Simulation summary

crystal, symmetry, system, theory, remark, result
β-beryllium oxide, -, -0.5% isotropic strain within the (001) plane, GGA-PBEsol, -, energy difference ΔE with respect to the unstrained lattice 0.548 meV atom⁻¹; average of the two in-plane principal stresses (tension taken as positive) -2.049 GPa
Bi3NbO7, C2221, +0.8% biaxial strain in the (010) plane, CHGNet 0.3.0+D3(BJ) (machine-learned potential), -, energy difference ΔE with respect to the unstrained lattice 0.774 meV atom⁻¹; average of the two in-plane principal stresses (tension taken as positive) 1.020 GPa
LuAlLa2O6, Pm, uniaxial [001] strain of +2%, PET-OMat-S (machine-learned potential), -, energy difference ΔE with respect to the unstrained lattice 0.231 meV atom⁻¹; applied uniaxial stress (σ > 0 for tension) 0.488 GPa
GaS, R-3m, +2.4% uniaxial strain along [11-20], PET-OMAD-S+D3(BJ) (machine-learned potential), -, energy difference ΔE with respect to the unstrained lattice 3.530 meV atom⁻¹; applied uniaxial stress (σ > 0 for tension) 2.233 GPa
In2B3N4As, Imm2, +4.5% isotropic strain within the (001) plane, rev-vdW-DF2, -, energy difference ΔE with respect to the unstrained lattice 43.51 meV atom⁻¹; average of the two in-plane principal stresses (tension taken as positive) 12.59 GPa
Cd4OS3, Pmn21, "uniaxial ε_[100] = +3%, ε_⊥ = 0", HSE, doubtful: two programs disagree under PBEsol, energy difference ΔE with respect to the unstrained lattice 6.100 meV atom⁻¹
InAlCu4S6, Cm, "uniaxial ε_[001] = +2%, ε_⊥ = 0", CHGNet 0.3.0 (machine-learned potential), -, energy difference ΔE with respect to the unstrained lattice 2.232 meV atom⁻¹; applied uniaxial stress (σ > 0 for tension) 1.827 GPa
PbSnO3, I4/mcm, -1.5% biaxial strain in the (001) plane, r²SCAN, -, energy difference ΔE with respect to the unstrained lattice 5.639 meV atom⁻¹; average of the two in-plane principal stresses (tension taken as positive) -4.216 GPa